Calculated properties

Task: estimate the r2SCAN result for HfMo5Ge2 (P-4m2).
Answer: density of states within about 0.2 eV of the Fermi level 0.454 states/eV per atom

Task: estimate the r2SCAN result for ordered TiAsTe₀.₂₅Se₀.₇₅ (C2).
Answer: density of states within about 0.4 eV of the Fermi level 0.219 states/eV per atom, highest zone-centre vibration of the computed cell 307.3 cm⁻¹ and energy of mixing from TiAsTe and TiAsSe in the Immm structure 14.35 meV/atom

Task: estimate the r2SCAN result for Ge3Si (Pmma) (-1.5% biaxial strain in the (010) plane).
Answer: energy relative to the unstrained cell 5.871 meV/atom and mean in-plane stress, positive in tension -2.898 GPa

Q: What does PET-OMat-S (machine-learned potential) give for ordered Sn₀.₅Si₀.₅O₂ (Pmn2₁)?
A: The volume is 10.2 Å³ per atom.

Task: estimate the AM05 result for rock-salt ZrN (Fm-3m) (-2.4% biaxial strain in the (111) plane).
Answer: density of states within about 0.2 eV of the Fermi level 0.310 states/eV per atom, mean Fermi velocity 10.23 10⁵ m/s and mean in-plane stress, positive in tension -11.32 GPa

Q: What does r²SCAN-L give for ordered ZnS₀.₅Se₀.₅ (I4̄2d) (-1% biaxial strain parallel to (110))?
A: The volume is 21.0 Å³ per atom.

Task: estimate the r²SCAN+D3(BJ)-ATM result for B3 BeS ((110) in-plane biaxial strain of +2%, no out-of-plane cell relaxation).
Answer: energy relative to the unstrained cell 8.634 meV/atom and mean in-plane stress, positive in tension 4.656 GPa

Q: What does r²SCAN+D3(BJ) give for α-O (C2/m) (at a pressure of 3 GPa) (remark: without LO-TO splitting)?
A: The highest zone-center phonon is 1625 cm⁻¹.